Q: What does optPBE-vdW give for aluminum on the zinc site in MnZnTi2O6 (space group R3, No. 146) (1 of 4 replaced) (remark: doubtful: it includes the strain energy of another functional's geometry)?
A: The substitutional energy is -2.35 eV.

Q: What does PET-OMAD-S (machine-learned potential) give for Al substituting for As (8-fold site) in NbAs2 (space group C2/m) (1 in 24)?
A: The substitutional energy is 1.35 eV.

Q: What does PBEsol+D3 give for antimony on the magnesium site in cubic perovskite rubidium magnesium chloride (1 of 7 replaced) (remark: doubtful: it includes the strain energy of another functional's geometry)?
A: The substitutional energy is 5.74 eV.

Q: What does PET-OMAD-S (machine-learned potential) give for silicon on the tin site (next to 3 Au and 1 Sb) in Au2Sn2Sb (space group Cmc2_1, No. 36) (1 of 12 replaced)?
A: The substitutional energy is 0.32 eV.

Task: estimate the PBEsol result for gallium on the gold site in Pd2Au (space group I4/mmm, No. 139) (1 of 9 replaced) (remark: doubtful).
Answer: substitutional energy -1.54 eV

Task: estimate the rVV10 result for sulfur on the selenium site (site 1 of 3) in alpha-arsenic triselenide (1 of 24 replaced).
Answer: substitutional energy -0.28 eV

Q: What does PBEsol give for ruthenium on the aluminum site (4-fold site) in brownmillerite dicalcium aluminate (1 of 8 replaced)?
A: The substitutional energy is 7.79 eV.

Task: estimate the HSE06 result for chromium on the molybdenum site in TiTa2Mo6 (space group P-31m, No. 162) (1 of 18 replaced).
Answer: substitutional energy 1.58 eV

Task: estimate the LDA result for arsenic on the sulfur site (site 2 of 2) in Cu2B2S3Se (space group C2, No. 5) (1 of 12 replaced) (remark: doubtful: it includes the strain energy of another functional's geometry).
Answer: substitutional energy 1.99 eV

Task: estimate the MACE-MPA-0 (machine-learned potential) result for sodium on the titanium site in ramsdellite-type titanium dioxide (1 of 8 replaced).
Answer: substitutional energy 7.51 eV

Task: estimate the vdW-DF2 result for Ir substituting for Sc in Sc2C (space group P-3m1) (1 in 18).
Answer: substitutional energy 0.40 eV

Q: What does r²SCAN+rVV10 give for cadmium on the hafnium site (14-fold site) in Hf3AlN (space group Cmcm, No. 63) (1 of 18 replaced)?
A: The substitutional energy is 2.74 eV.

Q: What does LDA give for platinum on the silver site (site 6 of 6) in Ag2Cu (space group P3m1, No. 156) (1 of 24 replaced) (remark: doubtful: it includes the strain energy of another functional's geometry)?
A: The substitutional energy is -0.36 eV.

Q: What does r²SCAN+D3(BJ) give for silicon on the tungsten site in 2H-tungsten diselenide (1 of 8 replaced)?
A: The substitutional energy is 3.88 eV.

Q: What does PET-OMat-S (machine-learned potential) give for S substituting for Te (site 2 of 2) in Ba4SeTe3 (space group Pmmm) (1 in 12)?
A: The substitutional energy is -0.44 eV.

Q: What does PBEsol give for phosphorus on the carbon site in Hf2PbC (hafnium lead carbide) (space group P6_3/mmc, No. 194) (1 of 8 replaced) (remark: doubtful)?
A: The substitutional energy is 0.39 eV.

Task: estimate the r²SCAN result for Sr substituting for Mg in Ca2MgRuO6 (space group C2/m) (1 in 4) (remark: doubtful).
Answer: substitutional energy 1.56 eV

Task: estimate the r²SCAN result for lead on the aluminum site (next to 6 Al and 6 Nb) in Nb3Al5 (space group P4/mmm, No. 123) (1 of 20 replaced).
Answer: substitutional energy 2.19 eV

Q: What does BEEF-vdW give for lead on the tin site in WSnS2Se2 (space group P-6m2, No. 187) (1 of 4 replaced)?
A: The substitutional energy is 0.47 eV.

Task: estimate the r²SCAN result for cerium on the scandium site in wolframite-type scandium tantalate (1 of 4 replaced) (remark: doubtful: it includes the strain energy of another functional's geometry).
Answer: substitutional energy 0.69 eV

Q: What does HSE06 give for bismuth on the mercury site in MgHg2SSe2 (space group Cmc2_1, No. 36) (1 of 12 replaced) (remark: doubtful: it includes the strain energy of another functional's geometry)?
A: The substitutional energy is 1.48 eV.

Q: What does PET-OMat-S (machine-learned potential) give for chromium on the platinum site in Cr3Si-type V3Pt (1 of 8 replaced)?
A: The substitutional energy is 1.14 eV.

Q: What does PBEsol give for boron on the phosphorus site (next to 4 Sc, 4 Ti and 1 Zr) in ScZrTi2P2 (space group I4mm, No. 107) (1 of 10 replaced)?
A: The substitutional energy is 2.98 eV.

Task: estimate the SOGGA result for Y substituting for La (9-fold site) in La4NiGa3 (space group Pmm2) (1 in 16) (remark: doubtful: it includes the strain energy of another functional's geometry).
Answer: substitutional energy -0.22 eV

Q: What does MS-PBEl give for Au substituting for Mo in Mo3Ir (space group Pm-3n) (1 in 24) (remark: doubtful: it includes the strain energy of another functional's geometry)?
A: The substitutional energy is 0.84 eV.

Task: estimate the r²SCAN result for platinum on the rhodium site in Ti3IrRhIn3 (space group P3, No. 143) (1 of 6 replaced).
Answer: substitutional energy -0.31 eV

Task: estimate the MACE-MPA-0 (machine-learned potential) result for copper on the iridium site in MgIrGe (space group P4/nmm, No. 129) (1 of 8 replaced).
Answer: substitutional energy 1.16 eV

Task: estimate the MACE-MPA-0 (machine-learned potential) result for silicon on the arsenic site in a sheet of InAsS3 (1 of 4 replaced).
Answer: substitutional energy -0.41 eV

Q: What does MS0 give for chlorine on the fluorine site (next to 1 Na and 2 Y) in NaLiY2F8 (space group Cmcm, No. 63) (1 of 16 replaced) (remark: doubtful: it includes the strain energy of another functional's geometry)?
A: The substitutional energy is 2.71 eV.

Q: What does mBEEF give for tin on the arsenic site in Th3P4-type Pa3As4 (1 of 16 replaced) (remark: doubtful: it includes the strain energy of another functional's geometry)?
A: The substitutional energy is 1.86 eV.

Task: estimate the HSE06 result for oxygen on the carbon site (site 1 of 2) in TaNb2CN2 (space group P3m1, No. 156) (1 of 8 replaced).
Answer: substitutional energy -2.15 eV

Task: estimate the HSE06+D3(BJ) result for antimony on the tellurium site (site 2 of 2) in Pt3SSe3Te2 (space group Cm, No. 8) (1 of 12 replaced).
Answer: substitutional energy -0.16 eV